Simulation summary

1. orthorhombic ordered Mg₀.₅Cd₀.₅ZnGeO₄ in Imm2: PBEsol me* 0.24 mₑ
2. trigonal Al₂InScO₆ in P3̄m1: PBEsol me* 0.43 mₑ
3. cubic MgCaGe in F4̄3m: PBE me* 0.35 mₑ
4. orthorhombic ordered WS₁.₅Te₀.₅ in Pmn2₁: PBE+D3(BJ) (remark: doubtful) me* 0.53 mₑ
5. rhombohedral boron nitride: LDA me* 0.50 mₑ
6. Cd2HF3 in Pn-3m: r²SCAN me* 0.86 mₑ
7. orthorhombic ordered Mg₀.₇₅Zn₀.₂₅S₀.₇₅Se₀.₂₅ in Pmm2: PBEsol me* 0.22 mₑ
8. monoclinic ordered Hf₀.₂₅Zr₀.₇₅SnS₄ in P2/m: PBEsol (remark: doubtful: the result may have an error that comes from the set-up or the analysis) me* 0.29 mₑ
9. monoclinic ordered MoSSe₀.₅Te₀.₅ in Pm: PBE+D3(BJ) (remark: doubtful) me* 0.89 mₑ
10. monoclinic ordered Sc₀.₈Al₀.₂N in C2/m: PBE (remark: doubtful: the gap is so narrow that the bands may be inverted) me* 0.26 mₑ
11. ilmenite cadmium metastannate in R3̄: PBE me* 0.17 mₑ
12. tetragonal ordered Ga₀.₅Al₀.₅N in P4̄m2: LDA me* 0.26 mₑ
13. orthorhombic SrRbCl₃ in Cmcm: PBE+D3(BJ) me* 0.42 mₑ
14. rhombohedral SnTiMg₂O₆ in R3: mBJ (remark: doubtful) me* 2.36 mₑ
15. sidorenkite (MnNa₃CPO₇): PBE me* 0.54 mₑ
16. orthorhombic Nb₂SrLi₂O₇ in Cmcm: r2SCAN+rVV10 me* 0.47 mₑ
17. tetragonal lead tetrafluoride in I4/mmm: LDA me* 0.56 mₑ
18. triclinic ordered Si₀.₅Ge₁.₅N₂O in P1: PBE me* 0.37 mₑ
19. MoCrO5S in Pm: PBE (remark: doubtful) me* 3.80 mₑ
20. tetragonal Ba₄H₃FCl₄ in I4̄2m: PBE me* 0.60 mₑ
21. Fe4Sb3AsS4 in P1: PBEsol (remark: doubtful) me* 1.10 mₑ
22. monoclinic CdZnMgO₃ in Cm: PBE me* 0.18 mₑ
23. monoclinic SnHfGe₂O₈ in P2/m: PBEsol me* 0.26 mₑ
24. monoclinic Co₂AgNaO₄ in C2/m: PBEsol (remark: doubtful) me* 0.70 mₑ